bare W(110) surface, reaction WOCl4 → WOCl3* + Cl* at a full inhibitor layer of aniline (bound by aniline → C6H6N* + ½ H2; 2.7 per nm²), in-plane cell area 1.48 nm², pressure of the gas 10 Pa
functional: transition-state theory on optB88-vdW//r²SCAN+rVV10
remark: not checked against measurements; each molecule is taken to wait as the bound ion; from a constrained structure, not a true saddle; the adsorbed precursor is ionized, so this holds only at about one per cell; with estimated vibrations
Arrhenius Ea of the reaction from the adsorbed state at 400 °C: 0.55 eV
log10 of the forward rate constant from the adsorbed state (s⁻¹) at 400 °C: 8.1
lg(rf / s⁻¹) per site, reverse reaction excluded, T = 400 °C: 4.0

bare (100) face of TiN, reaction [I]* + Ru(EtCp)2 → EtCp* + [I]Ru(EtCp) (Ru(EtCp)2 = bis(ethylcyclopentadienyl)ruthenium) at a full inhibitor layer of iodoethane (bound by EtI → C2H5* + I*; 1.7 per nm²), in-plane cell area 1.78 nm², pressure of the gas 10 Pa
functional: transition-state theory on rev-vdW-DF2//r²SCAN+rVV10
remark: not checked against measurements; no saddle was found; the products lie above the transition state; with estimated vibrations
log10 of the reaction probability at 250 °C: -20.3

amorphous SiO2 with 4.1 OH per nm², reaction O-[C3H9Si]* + Al(iBu)3 → O-Al(iBu)2* + [C3H9Si]iBu (Al(iBu)3 = triisobutylaluminium) at a full inhibitor layer of (dimethylamino)trimethylsilane (bound by SiMe3(NMe2) + H* → SiC3H9* + C2H7N; 2.8 per nm²), 1.45 nm² cell, gas at 10 Pa
functional: transition-state theory on HSE06-D3(BJ)//r²SCAN+rVV10
remark: not checked against measurements; from a constrained structure, not a true saddle; one patch of a glass that a learned potential made; the slab has a lower form; with estimated vibrations
log10 of the net rate per site in s⁻¹ at 150 °C, ignoring competing reactions: -24.0
log10 of the net rate per site in s⁻¹ at 250 °C, ignoring competing reactions: -20.1
log10 of the net rate per site in s⁻¹ at 350 °C, ignoring competing reactions: -17.5

amorphous HfO2 with 6.7 OH per nm², H2O adsorbed on a full inhibitor layer of butyl(dimethylamino)dimethylsilane (bound by SiMe2(nBu)(NMe2) + H* → SiC6H15* + C2H7N; 2.5 per nm²), 1.19 nm² cell
functional: r²SCAN+rVV10
remark: one patch of a glass that a learned potential made
shortest adsorbate–surface O–Hf distance (O of the adsorbate, Hf of the surface): 2.18 angstrom
shortest adsorbate–surface H–O distance (H of the adsorbate, O of the surface): 1.46 angstrom
maximum O-H bond elongation upon adsorption: 8 %
adsorbate net charge from Bader analysis: 0.00 e